DFT results

When MgZn3Se4 (Cc) is calculated with PET-OMAD-S (machine-learned potential), the bulk elastic modulus is 57 GPa.
When CuIn2AsSe2 (I-4m2) is calculated with DFT (LDA), the bulk elastic modulus is 65 GPa.
We ran MACE-MPA-0 (machine-learned potential) on LaCuSe3 (R-3c) and found that its bulk elastic modulus is 75 GPa.
We ran PET-OMAD-S (machine-learned potential) on Ba3Au2Hg2Sb4 (P-3m1) and found that its bulk elastic modulus is 44 GPa.
We ran MACE-MPA-0 (machine-learned potential) on Mn2NiGaN (P4/mmm) and found that its bulk elastic modulus is 140 GPa.
We ran DFT-PBEsol on TiCr2Ag9 (P4/mmm) (using the TiCr2Pt9 cell parameters) and found that its bulk elastic modulus is 220 GPa.
We ran DFT (LDA) on Mg2NiCu (Fm-3m) and found that its bulk elastic modulus is 91 GPa.
When ZrAgZn (P-62m) is calculated with DFT-PBEsol, the bulk elastic modulus is 121 GPa.